reduced-density amorphous InGaZnO₄ (ρ = 4.75 g cm⁻³), In atom (bonded to 5 O; 3.65 Å from the defect) at interstitial H (charge -1; as a hydroxyl; nearest metals Ga at 2.4 Å, Ga at 2.5 Å, Zn at 2.5 Å, Zn at 3.2 Å and In at 3.4 Å) / DFT-r2SCAN (remark: such values missed their lab check, which had only other elements; a learned potential made the glass; metals trap two of the electrons, and in HSE06 such forms are almost never as stable as charge +1; includes a lasting rearrangement of the glass; the sign means little, as η is near 1) / quadrupole coupling constant C_Q of ¹¹⁵In: 263 MHz / EFG asymmetry parameter η: 0.97